DFT results

intermetallic Ca$_2$Pd$_3$Ga (01$\bar{1}$2) (space group R$\bar{3}$m, #166) | r2SCAN meta-GGA | specific surface energy 1.1 J m⁻²
BaTa2O3(AsO4)2 (space group R-3m) | r2SCAN meta-GGA | average volume per atom 16 A^3/atom
Si: silicon with 4 Si added, in charge state +2, structure d6c5be | PBEsol | net change in energy since the start 1.19 eV
iron gallium aluminum boride Fe$_3$GaAlB$_3$ (space group Cmcm, #63) | r2SCAN meta-GGA | formation enthalpy -0.2 eV per atom